Calculated properties

Crystal  Case  Method  Remark  Initial-state O 1s core-level shift (CLS) from the mean O binding energy in the defect-free film [eV]  Initial-state ΔBE(O 1s) vs. the same atom without the defect [eV]
amorphous Ga-Zn-O with Ga:Zn = 2:1  O atom (bonded to 2 Ga and 1 Zn; 3.24 Å from the defect) at an O vacancy (charge +2; the missing O was bonded to 2 Ga and 1 Zn; nearest metals Ga at 1.9 Å, Ga at 2.2 Å, Zn at 2.5 Å, Ga at 3.4 Å and Ga at 3.5 Å)  DFT (r2SCAN)  not checked against measurements; a learned potential made the glass; without the cell's charged background, about 0.2 eV higher per unit of positive charge; with the core hole its sign may differ  -0.26  -0.48